First-principles data

Calculations on the (11-22) surface of SrCaP2 [P-62m] with r2SCAN+rVV10 (remark: may be polar) yield a surface formation energy of 0.99 J/m^2.

Calculations on Ni₃B(001) surface [Pnma, #62] (spin-paired calculation) with r²SCAN yield a surface formation energy of 2.54 J/m^2.

Calculations on Pt₇InSi₂(103) surface [I4/mmm, #139] with r²SCAN yield a surface formation energy of 1.70 J/m^2.

Calculations on the (100) surface of Dy2PdGe [P21/m] with r²SCAN yield a surface formation energy of 0.97 J/m^2.

With r²SCAN, we obtain for Na₁₃Pb₂(023) surface [P-1, #2] a surface formation energy of 0.29 J/m^2.

With r²SCAN, we obtain for a (010) slab of Ga-1212 (Sr₂YCu₂GaO₇) a surface formation energy of 1.29 J/m^2.

Calculations on Ca₂NbO₄(011) surface [Pbam, #55] with r²SCAN yield a surface formation energy of 0.96 J/m^2.

With r2SCAN+rVV10, we obtain for RaSrNBr(01-15) surface [R-3m, #166] a surface formation energy of 0.48 J/m^2.

With r2SCAN+rVV10, we obtain for Bi₂Sn₂Te₂S₃(0001) surface [P-3m1, #164] a surface formation energy of 0.15 J/m^2.

With r2SCAN+rVV10, we obtain for the (100) surface of Ag2CuTaTe4 [P-42m] a surface formation energy of 0.44 J/m^2.

With r²SCAN, we obtain for Mg₂ZnS₃(13-3) surface [Cc, #9] a surface formation energy of 0.63 J/m^2.

Calculations on the (101) surface of Ti4Co4Ge7 [I4/mmm] (no spin) with r²SCAN yield a surface formation energy of 1.81 J/m^2.